{"formula": "3R-Nb₂CS₂", "case": "P-for-S substitution, 1 out of 14", "xc": "PET-OMat-S (machine-learned potential)", "remark": "doubtful: it includes the strain energy of another functional's geometry", "energy of substitution [eV]": 1.55}
{"formula": "NbW₂S₆", "sg": "#8", "xc": "GFN1-xTB (tight binding)", "V/N [Å^3/atom]": 16.5}
{"formula": "wurtzite AlN", "sg": "P63mc", "case": "(10-10) surface, 10.8 Å film", "xc": "PBEsol", "electron affinity (EA) [eV]": 3.08, "experimental value": "AlN (P63mc): electron affinity 1.9 eV"}
{"formula": "A15 Nb₃Ge", "sg": "#223", "case": "Al-for-Ge substitution, 1 out of 8", "xc": "r²SCAN", "energy of substitution [eV]": 0.41}
{"formula": "MgZnGe₂O₆", "sg": "#146", "case": "neutral Mg vacancy, 40-atom host supercell, chemical potentials taken from the elemental phases", "xc": "MACE-MPA-0 (machine-learned potential)", "formation energy E_f [eV]": 7.60}
{"formula": "(112̄0)-oriented In₂GaAs₂Sb surface", "sg": "#156", "case": "d_slab = 6.6 Å", "xc": "PBE", "ionization potential (IP) [eV]": 4.88}
{"formula": "(0 0 1)-oriented MnP surface", "sg": "#62", "case": "d_slab = 11.6 Å", "xc": "PBEsol", "remark": "doubtful", "E_surf [J m-2]": 2.63}
{"formula": "Ge₂As₂Te₅", "sg": "#164", "case": "Al-for-Ge substitution, 1 out of 8", "xc": "MACE-MPA-0 (machine-learned potential)", "remark": "doubtful: it includes the strain energy of another functional's geometry", "energy of substitution [eV]": -0.37}
{"formula": "In₆P₅As", "sg": "#156", "case": "Se-for-P substitution (site 5 of 5), 1 out of 15", "xc": "PBE", "energy of substitution [eV]": 0.08}
{"formula": "(112̄0)-oriented Ti₂CN surface", "sg": "#166", "case": "d_slab = 6.0 Å", "xc": "LDA", "E_vac − E_F [eV]": 3.76}
{"formula": "Cd₂Mn₃Te₅", "sg": "#160", "xc": "PBEsol", "remark": "not the ground state", "lattice parameter a [Å]": 4.505, "length of lattice vector c [Å]": 54.49, "ρ [g cm⁻³]": 5.345, "average nearest-neighbor distance [Å]": 2.719, "minimum interatomic distance [Å]": 2.681}
{"formula": "B₆N₃As₂P", "sg": "#157", "xc": "PBE", "energy of mixing ΔE_mix (reference states: B₂NP and B₂NAs, both in space group P3m1) [meV atom⁻¹]": -0.084}